When rhombohedral CrMn$_2$O$_6$Sb in R3, No. 146 is calculated with r2SCAN+U, the ρ$_{calc}$ is 5.55 g/cm³ and the energy relative to competing phases is -2 meV per atom.

When double perovskite Ba2CoMoO6 is calculated with r2SCAN+U, the ΔH$_f$ is -2.50 eV per atom.

When cubic Mo$_3$Ta$_5$ in Im-3m, No. 229 is calculated with DFT-r2SCAN, the mean atomic volume is 16.9 Å^3/atom.

When rhombohedral AsCdInTe in R3m, No. 160 is calculated with the study of doping limits (r2SCAN, against HSE06's band edges), the n-type doping limit below the CBM is -0.982 eV.

When the (-111) surface of Cd15Be8AuO24 in P1 is calculated with DFT-r2SCAN (remark: may be polar), the surface energy σ is 0.92 J/m^2.

When monoclinic Se$_2$Ta$_6$Te in C2/m, No. 12 is calculated with r2SCAN+D4, the ΔH$_f$ is -0.44 eV per atom.

We ran DFT-HSE06 on Cu16Mg8FeSn7Te32 in I-42m and found that its calculated E$_{gap}$ is 0.00 eV.

When tetragonal Ag$_{16}$B$_8$Ga$_7$S$_{32}$Sc in I-4, No. 82 is calculated with r2SCANh, the calculated E$_{gap}$ is 2.81 eV.

When the (130) surface of Y6GaS4 in Cmcm is calculated with DFT-PBEsol, the work function Φ is 2.97 eV.

We ran DFT-r2SCAN on cubic Mn$_{15}$Ni$_{16}$Ru in Fm-3m, No. 225 and found that its shear modulus G is 57 GPa and its Young's modulus is 152 GPa.

We ran r2SCAN+rVV10 on monoclinic Cu$_2$GeSTe$_2$ in Cc, No. 9 and found that its shear modulus G is 29 GPa and its Young's modulus is 75 GPa.

When orthorhombic AlAsMg$_2$N$_4$ in Pmn2$_1$, No. 31 is calculated with DFT-HSE06, the net magnetic moment μ is 0.00 μB/atom.